* Sn3BaO4 (P-62c), hole transport: r2SCAN + spin-orbit coupling highest power factor over relaxation time (300 K) 8.5 ×10¹⁰ W/(m K² s), highest power factor over relaxation time (600 K) 20 ×10¹⁰ W/(m K² s), highest power factor over relaxation time (900 K) 27 ×10¹⁰ W/(m K² s)
* MgBi2Se4 (R-3m), hole transport: HSE06 + spin-orbit coupling highest power factor over relaxation time (with a coefficient of at least 100 microvolt per K, 300 K) 2.4 ×10¹⁰ W/(m K² s)
* SrAl2(PO4)2F2 (P212121), holes: HSE06 + spin-orbit coupling (remark: The holes are so heavy that they may hop rather than move in bands, which the calculation assumes) highest power factor over relaxation time (300 K) 6.2 ×10¹⁰ W/(m K² s), highest power factor over relaxation time (600 K) 9.8 ×10¹⁰ W/(m K² s), highest power factor over relaxation time (900 K) 10 ×10¹⁰ W/(m K² s)
* WNb2Ba4O12 (R3m), CB electrons: r2SCAN + spin-orbit coupling highest power factor over relaxation time (with a coefficient of at least 100 microvolt per K, 300 K) 4.6 ×10¹⁰ W/(m K² s)